Q: What does HSEsol give for Sc2AlN3 (Cmc21)?
A: The calculated minimum vertical band gap is 1.825 eV.